{"formula": "[In(NH₃)₂(H₂O)₄]³⁺ dissolved in water", "case": "geometry: octahedral, multiplicity: 1", "xc": "B3LYP-D4/C-PCM with no outer waters", "length of the In–ammine bond [angstrom]": 2.204, "In–O(H2O) bond length [angstrom]": 2.251}
{"formula": "oxygen vacancy complexed with hydrogen in the vicinity of the interface of amorphous Al₂O₃ with bixbyite-type In₂O₃(001)", "case": "in bixbyite In₂O₃, 0.0 Å from interface 1", "xc": "DFT-HSE06", "remark": "one site in one model; the passivant doesn't stay bonded at the defect; a nearby site is lower; a lower state of another sort isn't counted; not checked against measurements", "BE w.r.t. free H atom (E_F at bixbyite In₂O₃ VB edge, positive = bound) [eV]": 4.87, "BE w.r.t. free H atom (positive = bound, midgap E_F in bixbyite In₂O₃) [eV]": 3.57}
{"formula": "tetragonal Ru₂Al₃", "sg": "I4/mmm, tetragonal", "case": "random substitution of aluminum by ruthenium, c = 12.0/100 per lattice site, or 20% relative to Al sites only, static ions, directional average", "xc": "LDA + Kubo-Greenwood on PBEsol geometries", "remark": "not checked against measurements; run without spin, though such a defect may be magnetic; a cell changed shape, which a film might not allow", "residual resistivity ρ_0 [μΩ cm]": 230, "residual resistivity per unit defect concentration [μΩ cm per % of sites]": 19}
{"formula": "amorphous InGaZnO4", "case": "In atom (neighbours O at 2.11, 2.11, 2.14, 2.17 and 2.20 Å; nearest metal Ga at 3.07 Å; 4.45 Å from the defect) at an O vacancy (charge +1; the missing O was bonded to 1 In, 1 Ga and 1 Zn; nearest metals Zn at 1.9 Å, Ga at 2.0 Å, In at 2.6 Å, Ga at 2.6 Å and In at 2.9 Å)", "xc": "HSE06 on r2SCAN geometries", "remark": "not checked against measurements; a learned potential made the glass; it may ionize in a larger cell; this method's Ga and In couplings were 30 to 70% too small in two measured radicals; the isotropic part lacks core polarization; this form is never the stable one in HSE06", "¹¹⁵In isotropic hyperfine coupling constant [MHz]": 98.0, "¹¹⁵In A-tensor principal value (smallest by absolute value) [MHz]": 95.0, "A_mid(¹¹⁵In) (hyperfine principal value of intermediate magnitude) [MHz]": 96.0, "principal ¹¹⁵In hyperfine coupling constant of greatest magnitude [MHz]": 103}
{"formula": "otherwise clean Si(001)-2×1", "case": "reaction SnH2* → Sn* + H2(g) (elimination from an adsorbed fragment; the group's H leaves with one of its own H atoms) bridging neighbouring atoms of two dimers in one row (Si and Si), 2.36 nm² cell", "xc": "transition-state theory on r2SCAN+rVV10", "remark": "not checked against measurements; a state with two lone dangling bonds may have a lower, spin-polarized form", "log k (base 10, s⁻¹), 400 °C": 1.4, "log k (base 10, s⁻¹), 600 °C": 4.3, "log k (base 10, s⁻¹), 800 °C": 6.1, "log k (base 10, s⁻¹), 1000 °C": 7.3}
{"formula": "4H-SiC", "case": "point defect Bᵢ, 4H phase, in the +3 charge state", "xc": "DFT-r2SCAN", "on-site force constant of B along the softest direction [eV/Å²]": 11.2, "B self-force constant in the principal direction of intermediate stiffness [eV/Å²]": 11.2, "largest eigenvalue of the on-site force-constant matrix of B [eV/Å²]": 12.1}
{"formula": "Al(CH₃)₂F on Mo(110)", "xc": "r2SCAN+rVV10//rev-vdW-DF2", "remark": "the same calculation in rev-vdW-DF2 missed its lab check; a pose with a barely broken bond is lower; some starts fell apart, so it may be short-lived", "E_ad (negative = bound) [eV]": -2.06, "E_f (vs. Al(s), CH₄(g), HF(g), H₂(g)) [eV]": -2.05}
{"formula": "the reaction CH3CHNHCH3* → CH3CNHCH3* + H* on Ni/Si-terminated NiSi(111)", "xc": "r2SCAN+rVV10//rev-vdW-DF2", "remark": "not checked against measurements", "surface reaction energy ΔE, each adsorbate in its own cell [eV]": -0.25}